BEEF-vdW on rev-vdW-DF2 geometries gives an ordered monolayer of the silanetriol C11H27NO3Si (O-H* + R-Si(OH)3 → O-Si(OH)2R* + H2O, R = 11-aminoundecyl) on SiO2(101) (α-cristobalite, 4.9 single Si-OH/nm²) (4.9 molecules per nm², 2 per cell) (remark: this kind of calculation missed its lab check; such changes were mostly too negative; the silanes aren't cross-linked) a change in work function on coating (the step in the vacuum level, with no band bending) of -0.53 eV.
optB88-vdW on rev-vdW-DF2 geometries gives an ordered monolayer of the sulfonic acid C12H26O3S (R-SO3H → RSO3* + H*, R = dodecyl, H* on a surface anion) on adsorbate-free anatase TiO2(101) (2.58 molecules per nm², 1 per cell) (remark: this kind of calculation missed its lab check; such changes were mostly too negative) a change in work function on coating (the step in the vacuum level, with no band bending) of -0.14 eV.
BEEF-vdW on rev-vdW-DF2 geometries predicts that an ordered monolayer of the phosphonic acid C4H11O3P (R-PO(OH)2 → RPO3* + H2, R = butyl) on pristine Mo(110) (4.77 molecules per nm², 1 per cell) (remark: this kind of calculation missed its lab check; such changes were mostly too negative) has a change in work function on coating of -1.12 eV.
rev-vdW-DF2 predicts that an ordered monolayer of the phosphonic acid C18H39O3P (R-PO(OH)2 → RPO3* + H2, R = octadecyl) on pristine Cu(111) (3.64 molecules per nm², 1 per cell) (remark: this kind of calculation missed its lab check; such changes were mostly too negative) has a change in work function on coating of -0.79 eV.
BEEF-vdW on rev-vdW-DF2 geometries gives an ordered monolayer of the amine C4H11N (R-NH2 → RNH2*, R = butyl) on pristine W(110) (4.04 molecules per nm², 2 per cell) (remark: this kind of calculation missed its lab check; such changes were mostly too negative) a change in work function on coating of -2.68 eV.
r²SCAN+rVV10 on rev-vdW-DF2 geometries predicts that an ordered monolayer of the amine C6H7N (R-NH2 → RNH2*, R = phenyl) on (001) face of bare monoclinic HfO2 (3.79 molecules per nm², 2 per cell) (remark: this kind of calculation missed its lab check; such changes were mostly too negative) has a change in work function on coating (the step in the vacuum level, with no band bending) of -1.82 eV.
BEEF-vdW on rev-vdW-DF2 geometries gives an ordered monolayer of the alcohol C10H5F17O (R-OH → RO* + H*, R = 1H,1H,2H,2H-perfluorodecyl, H* on a surface anion) on α-Al2O3 (surface orientation (0001), no adsorbates) (3.41 molecules per nm², 2 per cell) (remark: this kind of calculation missed its lab check; such changes were mostly too negative) a change in work function on coating (the step in the vacuum level, with no band bending) of 1.11 eV.
BEEF-vdW on rev-vdW-DF2 geometries predicts that an ordered monolayer of the carboxylic acid C9H18O2 (R-COOH → RCOO* + ½ H2, R = octyl) on pristine Ag(111) (5.56 molecules per nm², 2 per cell) (remark: this kind of calculation missed its lab check; such changes were mostly too negative) has a change in work function on coating of -0.06 eV.
BEEF-vdW on rev-vdW-DF2 geometries predicts that an ordered monolayer of the amine C8H19N (R-NH2 → RNH2*, R = octyl) on bare TiN(100) (4.48 molecules per nm², 2 per cell) (remark: this kind of calculation missed its lab check; such changes were mostly too negative) has a change in work function on coating of -1.14 eV.
r²SCAN+rVV10 on rev-vdW-DF2 geometries predicts that an ordered monolayer of the phosphonic acid C8H19O3P (R-PO(OH)2 → RPO3* + H2, R = octyl) on bare Ru(0001) (4.54 molecules per nm², 2 per cell) (remark: this kind of calculation missed its lab check; such changes were mostly too negative) has a change in work function on coating of -1.08 eV.
BEEF-vdW on rev-vdW-DF2 geometries gives an ordered monolayer of the thiol C2H6S (R-SH → RS* + ½ H2, R = ethyl) on bare Ni(111) (5.5 molecules per nm², 2 per cell) (remark: this kind of calculation missed its lab check; such changes were mostly too negative) a change in work function on coating of -1.51 eV.
rev-vdW-DF2 predicts that an ordered monolayer of the silanetriol C4H12O3Si (O-H* + R-Si(OH)3 → O-Si(OH)2R* + H2O, R = butyl) on β-Si3N4(0001) surface with 6.0 OH/nm² and 6.0 NH/nm² (4 molecules per nm², 2 per cell) (remark: this kind of calculation missed its lab check; such changes were mostly too negative; the silanes aren't cross-linked) has a change in work function on coating (the step in the vacuum level, with no band bending) of -1.65 eV.
optB88-vdW on rev-vdW-DF2 geometries predicts that an ordered monolayer of the thiol C12H23F3S (R-SH → RS* + ½ H2, R = 12,12,12-trifluorododecyl) on pristine Co(0001) (4.76 molecules per nm², 1 per cell) (remark: this kind of calculation missed its lab check; such changes were mostly too negative; noisy by about 0.05 eV) has a change in work function on coating of -0.20 eV.
rev-vdW-DF2 predicts that an ordered monolayer of the amine C8H19N (R-NH2 → RNH2*, R = octyl) on (001) face of bare monoclinic WO3 (3.69 molecules per nm², 2 per cell) (remark: this kind of calculation missed its lab check; such changes were mostly too negative) has a change in work function on coating (the step in the vacuum level, with no band bending) of -2.01 eV.